DFT results

TaMn4Ru [F-43m], -1% biaxial strain in the (111) plane by r2SCAN meta-GGA => unit cell dimension a 6.605 angstrom, density ρ 11.57 g cm⁻³, ⟨d$_{NN}$⟩ 2.444 angstrom, min. Mn–1NN distance 2.293 angstrom, maximum first-shell bond length around manganese 2.364 angstrom, strain along the (111) plane normal 0.862 %
Sc2PS [C2/m] by r²SCAN-L => volume 18.2 Å^3/atom
Mg3RhCd2 [P4/mmm] by DFT (PBEsol) (remark: doubtful) => c 10.19 angstrom
IrSi$_{2}$ [I4/mcm, No. 140] by PET-OMat-S (machine-learned potential) => wavenumber of the lowest-lying optical phonon at the Brillouin zone centre (negative if imaginary) 71.68 1/cm
Pd$_{2}$Al [I4/mmm, No. 139] by PBEsol+DMFT => calculated bandgap energy 0.00 eV
Ca$_{2}$AuPd [P4/mmm, No. 123] by r2SCAN meta-GGA => calculated bandgap energy 0.00 eV
La$_{2}$Pt$_{2}$O$_{3}$N [Fmmm, No. 69] by HSE06 hybrid DFT (remark: without LO-TO splitting) => highest phonon wavenumber at q = 0 (without LO–TO splitting) 805 1/cm
BaMg2AsBi [P3m1] by AM05 => calculated bandgap energy 0.53 eV
NaLuO$_{2}$ [P6$_{3}$/mmc, No. 194], under uniaxial strain of +2% in the [1$\bar{1}$00] direction by r2SCAN meta-GGA => avg. transverse strain ε$_{T}$ -0.338 %
K$_{4}$Na$_{2}$Li$_{2}$TeSe$_{3}$ [Fmm2, No. 42] by r2SCAN meta-GGA (remark: doubtful) => harmonic mean of the directional hole effective masses 0.907 m_e
Cu2MgSiSe2Te2 [Fmm2] by HSE06 hybrid DFT => density ρ 4.919 g cm⁻³, ⟨d$_{NN}$⟩ 2.441 angstrom, unit cell dimension a 8.345 angstrom, lattice parameter b 8.442 angstrom, c 11.36 angstrom, ⟨d⟩ from the Mg site to its 4 NNs 2.713 angstrom
Ga$_{3}$AlPAs$_{3}$ [P3m1, No. 156], ε$_{biax}$ = -2% in the (0001) plane by r2SCAN meta-GGA => calculated bandgap energy 1.35 eV
SrSc2S4 [I422] by rev-vdW-DF2 => harmonic mean of the directional hole effective masses 1.145 m_e
K$_{2}$RbSc$_{3}$Se$_{6}$ [Cm, No. 8] by WC (remark: doubtful) => harmonic mean of the directional hole effective masses 0.448 m_e
WRh [Pmma, No. 51] by r2SCAN meta-GGA => electronic DOS in a window of about ±0.2 eV centered on the Fermi energy 0.698 states/eV per atom, mean magnitude of the group velocity on the Fermi surface 5.448 10⁵ m/s
TeP$_{2}$O$_{6}$F$_{2}$ [P$\bar{3}$, No. 147], ε$_{biax}$ = -1% in the (0001) plane by rVV10 => wavenumber of the lowest-lying optical phonon at the Brillouin zone centre (negative if imaginary) 43.88 1/cm
Ti$_{4}$In$_{3}$ [P6/mmm, No. 191] by WC => electronic DOS in a window of about ±0.2 eV centered on the Fermi energy 0.550 states/eV per atom
WC-type MoP, ε$_{biax}$ = +1% in the (11$\bar{2}$0) plane by PET-OMat-S (machine-learned potential) => wavenumber of the lowest-lying optical phonon at the Brillouin zone centre (negative if imaginary) 356.8 1/cm
CsNaTa2O6 [Fm-3m] by HSE06 hybrid DFT => heat of formation -2.57 eV per atom
SrYRu$_{2}$Si$_{2}$ [P4mm, No. 99], using the LaYRu$_{2}$Si$_{2}$ cell parameters by PBEsol+DMFT => long-time d-shell moment in the paramagnet (maximum over sites) 0.061 Bohr magnetons, maximum instantaneous local moment of a d shell 1.410 Bohr magnetons, quasiparticle mass renormalisation 1.045
SrTe [P6$_{3}$/mmc, No. 194], pressure: 4.5 GPa by DFT (PBEsol) => wavenumber of the lowest-lying optical phonon at the Brillouin zone centre (negative if imaginary) 94.38 1/cm
Mo$_{7}$Rh [P4/mmm, No. 123] by DFT (PBEsol) (remark: without LO-TO splitting) => highest phonon wavenumber at q = 0 (without LO–TO splitting) 267 1/cm
corundum-type Ga$_{2}$O$_{3}$ by r²SCAN+D3(BJ)-ATM => E − E(C2/m) 11.79 meV/atom
SrInClBr$_{2}$ [P2$_{1}$/m, No. 11], ε$_{biax}$ = -1.2% in the (001) plane by DFT (PBEsol) => static relative permittivity 11.9